| Formula | System | Theory | Remark | Lower bound on log10(r_uptake on Ru(0001) / r_uptake on SiOCH) at 150 °C | Lower bound on log10(r_uptake on Ru(0001) / r_uptake on SiOCH) at 250 °C | Lower bound on log10(r_uptake on Ru(0001) / r_uptake on SiOCH) at 350 °C | Upper limit of log10 of the uptake rate on Ru(0001) over that on SiOCH at 150 °C | Upper limit of log10 of the uptake rate on Ru(0001) over that on SiOCH at 250 °C | Upper limit of log10 of the uptake rate on Ru(0001) over that on SiOCH at 350 °C |
|---|---|---|---|---|---|---|---|---|---|
| bare Ru(0001) versus methylated amorphous SiO2 (a model of SiOCH), with 2.8 Si-CH3 and 1.4 OH per nm² | initial uptake of tricarbonyl(1,3-cyclohexadiene)ruthenium after the inhibitor acetylacetone (enol) (100 Pa; a full layer wherever it stays), p_precursor = 10 Pa | transition-state theory on optB88-vdW//r²SCAN+rVV10 (no better than guessing on published processes) | r2SCAN+rVV10 missed its lab check on sticking probabilities; first steps on ideal surfaces, not a film's selectivity; one patch of a glass that a learned potential made; the limits are for a further step that takes 1 s or no time; the slab may have a lower form; this approach missed its lab check on selectivity; uptake on Ru(0001) is rough | -0.5 | -0.3 | -0.2 | 1.1 | 1.6 | 1.2 |